Computed values

Crystal; Symmetry; Functional; Result
Hf₄RhIr₂; R3̄m; r2SCAN; bulk modulus K 180 GPa
Ba₂RuO₂Se₂; C2/m; HSE06; calculated band gap 1.72 eV